{"compound": "In2TeSe", "system": "ultrathin sheet", "method": "DFT-HSE06", "remark": "doubtful", "electron affinity [eV]": 4.02}